First-principles data

Sr2Au6Ga3 in R-3c by DFT (r2SCAN) => C11 125 GPa, C12 68.4 GPa, C13 76.1 GPa, C33 114 GPa, C44 31.9 GPa, C14 -8.1 GPa